Cl11 La6 Os1 (C2/m)
functional: r2SCAN+rVV10
cohesive energy per atom with spin-orbit coupling (SOC): 5.05 eV per atom

O8 Os1 Rb1 V2 (P-1)
functional: DFT (r2SCAN)
cohesive energy per atom with spin-orbit coupling (SOC): 5.50 eV per atom

Hf1 Rb5 S4 (Pmmn)
functional: r2SCAN+rVV10
cohesive energy per atom with spin-orbit coupling (SOC): 3.65 eV per atom

Na6 O8 Os1 (P-1)
functional: DFT (r2SCAN)
cohesive energy per atom with spin-orbit coupling (SOC): 3.92 eV per atom